Calculated properties

Formula; Symmetry; Case; Method; Remark; Result
In2Ga2Se3Te; Pm; -; r²SCAN+D3(BJ); -; formation energy per atom -0.58 eV atom⁻¹
GaBNP; P3m1; neutral B-on-Ga antisite, 36-atom cell, from the pure elements; SCAN+rVV10; -; defect formation energy 0.90 eV
(100)-oriented Ru2PtAl3 surface; Cmmm, orthorhombic; 8.4-Å-thick slab; HSE06; doubtful: it includes the strain energy of another functional's geometry; surface energy 2.53 J/m^2
Ni2As; Fm-3m; (111) surface, 9.3 Å film; r²SCAN+rVV10; -; work function Φ 4.91 eV